freestanding (010)-oriented Hf0.5Zr0.5O2 thin film 4 cation layers thick, cut from the ferroelectric orthorhombic Pca2_1 phase, polar along c, Hf and Zr ordered in alternate layers, after adsorption of 2 H2O on each face of the 27 Å² cell
functional: r²SCAN+rVV10
remark: not checked against measurements
mean surface M–(μ_4-O) bond distance: 2.17 Å
mean QTAIM charge of surface O with 4 nearest-neighbour cations: -1.34 e
mean OH–cation bond distance for surface OH with 1 cation neighbour: 2.01 Å
mean Bader charge of surface μ_1-OH: -0.66 e
average bond length of surface OH bridging 2 metal atoms: 2.16 Å
average Bader charge per surface OH group with 2 cation neighbors: -0.68 e